compound	symmetry	case	experimental value	theory	remark	result
B-Nb2O5	-	Ca substituting for Nb (CaNb), substituted fraction x = 1/8	undoped Nb2O5 (phase not stated): band gap 3.4 eV (approximate)	r2SCAN	-	theoretical largest energy gap near the Fermi level 1.493 eV; theoretical electronic gap between occupied and empty levels 0.791 eV
Mg2GeO4(010) surface	Pbam	4.5 Å thick film	Mg2GeO4 (spinel, Fd-3m): optical gap 5.1 eV (film, spectroscopic ellipsometry)	LDA	-	theoretical band gap 2.8 eV
Sc3Ni2Ga	P4/mmm	Cu substituting for Ni, 1 in 8	-	r²SCAN+rVV10	-	ΔE_sub 0.3 eV
TbAgTe2(001) surface	P-42_1m	9.4 Å thick film	-	HSE06	not the ground state	IP 5.7 eV
Sr3CaMgIn3	R3m	-	-	PBEsol	-	bulk modulus B 30 GPa
PdWP2(10-10) surface	P6_3/mmc	11.8 Å thick film	-	HSE06	-	WF 4.8 eV
Y2Ir3Ga	R-3m	neutral Ga on the Ir site (GaIr), 24-atom simulation cell	-	r2SCAN	-	average outward displacement of the defect's nearest neighbors 0.021 angstrom; maximum host-atom displacement 0.100 angstrom
CaRuFeP2	I-4m2	As substituting for P (AsP), substituted fraction x = 1/10	-	HSE06	-	density of electronic states g(E) within roughly 0.4 eV on either side of the Fermi level 0.242 states/eV per atom
KRbCl4F2	P4/mmm	-	-	LDA	doubtful: it includes the strain energy of another functional's geometry	mixing enthalpy with respect to P4/mmm RbCl2F and P4/mmm KCl2F 4.042 meV/atom
CaRh2GaSi(100) surface	I4mm	6.2 Å thick film	-	r²SCAN+D3(BJ)	-	surface energy γ 2.0 J m⁻²
Pd7In(100) surface	I4/mmm	7.8 Å thick film	-	r2SCAN	-	WF 4.9 eV
BaMoO4(001) surface	P2_1/m	14.9 Å thick film	-	PBEsol	-	conduction band minimum below the vacuum level 1.7 eV
Tl2HfSe3	P2_1/m	-	-	optB88-vdW	-	theoretical band gap 0.6 eV
TaNb2ReS8	Imm2	P substituting for S (site 3 of 4), 1 in 16	-	r²SCAN+D3(BJ)	-	lattice constant a 3.273 angstrom; b lattice parameter 23.96 angstrom; lattice parameter c 5.669 angstrom; average nearest-neighbor distance at the 3-coordinate dopant site 2.450 angstrom; volume change per atom -0.600 %
Sc4Cu2GaAl	R-3m	neutral Al vacancy, 32-atom cell, from the pure elements	-	optPBE-vdW	doubtful: it includes the strain energy of another functional's geometry	ΔE_f 1.8 eV
TaMo4	I4/mmm	Mn substituting for Mo (MnMo) (8-fold site), substituted fraction x = 1/20	-	HSEsol	-	density of electronic states g(E) within roughly 0.4 eV on either side of the Fermi level 0.390 states/eV per atom; spin polarization near the Fermi level 12.27 %; total spin magnetic moment of the cell 2.393 μB; largest local spin magnetic moment μ_spin 3.855 μB
Rb4SSe(101) surface	P4/mmm	13.5 Å thick film	-	r2SCAN	-	theoretical band gap 2.2 eV
cubic Y2O3	Ia-3	Au substituting for Y (AuY) (site 1 of 2), substituted fraction x = 1/16	-	HSE06	-	theoretical electronic gap between occupied and empty levels 2.261 eV; total spin magnetic moment of the cell 2 μB; largest local spin magnetic moment μ_spin 0.883 μB
Y6PAs5	C2/m	Sr substituting for Y (SrY) (site 1 of 2), substituted fraction x = 1/18	-	r²SCAN+SOC	doubtful: it includes the strain energy of another functional's geometry	ΔE_sub 1.7 eV
Ru4Ir(10-11) surface	R-3m	4.6 Å thick film	-	r²SCAN+SOC	doubtful: it includes the strain energy of another functional's geometry	surface energy γ 3.0 J m⁻²
CrAl12(001) surface	Im-3	7.5 Å thick film	-	HSE06	doubtful	spin polarization near the Fermi level 26.13 %
HfTa2WC4	P2/m	-	-	r2SCAN	-	density of electronic states g(E) within roughly 0.4 eV on either side of the Fermi level 0.304 states/eV per atom
Cu2ZnAl2(100) surface	Pmmn	4.1 Å thick film	-	HISS	-	WF 4.4 eV
Sc4Rh3Cu	P4/mmm	-	-	HSE06	doubtful: it includes the strain energy of another functional's geometry	ΔH_f -1.0 eV per atom